Calculated properties

Formula & Space group & System & Theory & Remark & Result & expt. \\
\hline
NbVO5 & P21/m & - & rev-vdW-DF2 & - & cell volume per atom 12.3 Å³/atom & - \\
AuIn$_{2}$ & Fm-3m & Ge$_{\mathrm{Au}}$ defect, 1 in 8 & HSE06 & - & DOS within ~0.4 eV of E$_{F}$ 0.308 states/eV per atom & - \\
CaS$_{2}$O$_{6}$ & R3 & free-standing 2D crystal, 2 layers & rVV10 & - & calculated E$_{g}$^dir 5.312 eV & - \\
ordered Mg$_{1.5}$Zn$_{0.5}$In (1 1 0) & P4/mmm & 8.9 Å film & WC & doubtful: it includes the strain energy of another functional's geometry & E$_{surf}$ 0.79 J m⁻² & - \\
GeBi4Te7 & P-3m1 & Er substituting for Bi (site 2 of 2), 1 in 12 & HSE06 & doubtful & calculated largest eigenvalue gap in the neighborhood of the Fermi level 1.030 eV & undoped GeBi4Te7 (P-3m1): band gap = 0.21 eV (electrical resistivity) \\
La$_{3}$NOS$_{2}$ & C2/m & - & HISS+SOC & - & electron effective mass m* 0.90 mₑ & - \\
ZrCoSi (0 1 0) & Pnma & 5.7 Å film & r2SCAN & - & DOS within ~0.2 eV of E$_{F}$ 0.677 states/eV per atom & - \\
Ba3SrAu4 & Im-3m & neutral Sr-on-Ba antisite, 32-atom cell, from the pure elements & HSE06 & doubtful: it includes the strain energy of another functional's geometry & ΔE$_{f}$ -0.01 eV & - \\
LiBeN (0 0 1) & P2$_{1}$/c & 9.4 Å film & r2SCAN+D3(BJ)-ATM & - & E$_{surf}$ 2.90 J m⁻² & - \\
Ta2Co2AlSb & I-42d & (110) surface, 4.1 Å film & r2SCAN & - & calculated E$_{gap}$ 0.00 eV & - \\
CoIrAl2O8 & Immm & - & r2SCAN & - & E$_{f}$ -1.85 eV/atom & - \\
Mn$_{2}$Co$_{8}$Al$_{3}$In$_{3}$ & Pm & - & PBEsol & - & E$_{f}$ -0.14 eV/atom & - \\
InCu$_{3}$Au$_{4}$Sn$_{4}$ & C2/m & - & HSE06 & - & calculated E$_{gap}$ 0.00 eV & - \\
Li4OsH6 & R-3c & - & DD-RSH-CAM & - & calculated largest eigenvalue gap in the neighborhood of the Fermi level 5.310 eV; calculated energy separation between the highest filled and lowest empty states 5.310 eV & - \\
Sr$_{2}$RuH$_{6}$ & Fm-3m & - & SevenNet-0 (machine-learned potential) & - & VRH shear modulus G 21.57 GPa; VRH-averaged elastic modulus E 56.99 GPa; second-order elastic constant C$_{11}$ 82.77 GPa; second-order elastic constant C$_{12}$ 38.20 GPa; second-order elastic constant C$_{44}$ 21.11 GPa; polycrystalline Poisson's ratio ν (Hill average) 0.321 & - \\
AgCu$_{4}$Zn$_{8}$ & C2/m & neutral Ag$_{\mathrm{Cu}}$ defect, 26-atom cell, from the pure elements & r2SCAN+D4 & - & ΔE$_{f}$ 0.68 eV & - \\